crystal & symmetry & functional & elastic constant (C11) [GPa] & elastic constant (C12) [GPa] & elastic constant (C13) [GPa] & elastic constant (C33) [GPa] & elastic constant (C44) [GPa] & elastic constant (C14) [GPa] \\
\hline
HfSeTe & P3m1 & r²SCAN+rVV10 & 101 & 20.5 & 8.8 & 36.5 & 11.5 & -3.4 \\